YPtAs (space group P6<sub>3</sub>/mmc, no. 194) by HSE => density of states within about 0.4 eV of the Fermi level 0.193 states/eV per atom
Zr<sub>2</sub>Ti<sub>3</sub>Si<sub>4</sub> (space group P2<sub>1</sub>/c, no. 14), point defect Ga<sub>Si</sub> (next to 1 Si, 5 Ti and 3 Zr), 1 in 16 by OFR2 (remark: doubtful: it includes the strain energy of another functional's geometry) => substitution energy 0.85 eV
Fe<sub>2</sub>PtNi(11-20) surface (space group R-3m, no. 166), 3.9 Å film by EAM (force field) => surface energy 2.42 J/m²
CaRu<sub>4</sub>Sn<sub>6</sub> (space group I-42m, no. 121), point defect Bi<sub>Sn</sub> (site 1 of 2), 1 in 18 by vdW-DF3-opt1 (remark: doubtful: it includes the strain energy of another functional's geometry) => substitution energy 0.31 eV